First-principles data

crystal; symmetry; case; theory; remark; result
Sn2Ta2SSe7; P3m1; biaxial ε_∥ = -1.6%, (0001) plane; MS0; -; DOS near E_F (about ±0.4 eV) 0.299 states/eV per atom
BaGeF; R-3m; -; HSE; -; DOS near E_F (about ±0.2 eV) 0.040 states/eV per atom
TiFeAs; P-62m; -; r²SCAN; -; "Voigt-Reuss-Hill Poisson ratio ν_VRH 0.282; longitudinal wave velocity of the polycrystalline aggregate 6.733 km/s; aggregate shear-wave velocity V_S 3.710 km/s; θ_D from elastic constants 519.7 K"
SnWO5; C2; -; r²SCAN; -; formation energy -2.03 eV per atom
Rb2CaMgSb2; P-4m2; in the unit cell of Rb2CaMgBi2; HSE; -; electron band mass 0.17 m_0
Zn2PAs3; Cmc2_1; -; PET-OMAD-S (machine-learned potential); -; incompressibility 67 GPa
HfTi2Cu4Si4; Imm2; +1% biaxial strain in the (010) plane; GGA-PBEsol; -; "DOS near E_F (about ±0.4 eV) 0.508 states/eV per atom; energy relative to the unstrained structure 1.927 meV per atom; average in-plane normal stress (+ tensile, − compressive) 2.841 GPa"
LuAgCuAl; F-43m; -; GGA-PBEsol; -; incompressibility 105 GPa
Ga7AlTe2Se6; P3m1; -2% axial strain in the [1-100] direction; HSE06+D3(BJ); -; theoretical energy band gap 1.36 eV
C14H20AgF12N2O2; P2/c; -; SevenNet-l3i5+D3(BJ) (machine-learned potential); -; lowest zone-center optical phonon frequency (negative if imaginary) 17.62 cm-1
Sn2Si5C4Ge3; R3m; -; DFT-LDA; doubtful: it includes the strain energy of another functional's geometry; formation energy 0.38 eV per atom
Al6MoO12; R-3; -; r²SCAN; -; formation energy -2.96 eV per atom
In2AlN2Sb; P3m1; -; r²SCAN; -; "volumetric mass density 5.880 g cm⁻³; mean nearest-neighbour (NN) spacing 2.145 Å; a-axis length 3.487 Å; c lattice constant 21.80 Å; average nearest-neighbor distance at the 4-coordinate Sb site 2.998 Å"
Ta3W; Immm; +5.4% shear strain between [100] and [010]; rev-vdW-DF2; -; theoretical energy band gap 0.00 eV
VOBr2 (vanadyl dibromide); Immm; moments aligned ferromagnetically; MVS; -; theoretical energy band gap 0.00 eV
TlTaF8; Amm2; -; GW (G0W0 from r2SCAN); -; "theoretical direct band gap 4.888 eV; median of the optical transition energies 13.18 eV"